DFT results

| Formula | Space group | Theory | Result |
|---|---|---|---|
| 1T-platinum disulphide | - | r2SCAN+rVV10 | percent a-axis strain at 1% volumetric strain -0.02; per cent change in c-axis length for a unit-cell volume change of 1 per cent 1.03 |
| Ba2Gd2O5 | No. 99 | r2SCAN | percent a-axis strain at 1% volumetric strain 0.17; per cent change in c-axis length for a unit-cell volume change of 1 per cent 0.66 |
| MnInZrF7 | No. 63 | r2SCAN+U | percent a-axis strain at 1% volumetric strain 0.24; per cent change in b-axis length for a unit-cell volume change of 1 per cent 0.50; per cent change in c-axis length for a unit-cell volume change of 1 per cent 0.26 |
| ordered Ba0.25Sr0.75O | No. 65 | r2SCAN | percent a-axis strain at 1% volumetric strain 0.33; per cent change in b-axis length for a unit-cell volume change of 1 per cent 0.34; per cent change in c-axis length for a unit-cell volume change of 1 per cent 0.34 |
| Ba5P9 | No. 43 | r2SCAN+rVV10 | percent a-axis strain at 1% volumetric strain 0.23; per cent change in b-axis length for a unit-cell volume change of 1 per cent 0.40; per cent change in c-axis length for a unit-cell volume change of 1 per cent 0.37 |
| GeSe2 | Ibam | r2SCAN+rVV10 | percent a-axis strain at 1% volumetric strain 0.49; per cent change in b-axis length for a unit-cell volume change of 1 per cent 0.42; per cent change in c-axis length for a unit-cell volume change of 1 per cent 0.10 |
| B19 WIr | - | r2SCAN | percent a-axis strain at 1% volumetric strain 0.31; per cent change in b-axis length for a unit-cell volume change of 1 per cent 0.34; per cent change in c-axis length for a unit-cell volume change of 1 per cent 0.36 |
| HfRuGe | No. 189 | r2SCAN | percent a-axis strain at 1% volumetric strain 0.32; per cent change in c-axis length for a unit-cell volume change of 1 per cent 0.37 |